DFT results

At the HSE06 level, Sr4As [Pm-3m] shows an enthalpy of formation of -0.54 eV per atom.

At the PBEsol level, Al3P2N [I-4m2] shows an enthalpy of formation of -0.66 eV per atom.

According to r2SCAN, MgGa2Si2 [I4/mmm] has an enthalpy of formation of 0.26 eV per atom.

According to BEEF-vdW, Au₅In [R32] has an enthalpy of formation of -0.07 eV per atom.

At the PET-MAD-S 1.6 (machine-learned potential) level, Ta₂Nb₂CN [P-3m1] shows an enthalpy of formation of -0.82 eV per atom.

At the BEEF-vdW level, TaNb3Au [Cmmm] shows an enthalpy of formation of -0.05 eV per atom.

According to r2SCAN+D3(BJ)-ATM, AlVO4 [Cmcm] has an enthalpy of formation of -2.85 eV per atom.

At the MS2 level, BaPtAl₂ [R3m] shows an enthalpy of formation of -0.65 eV per atom.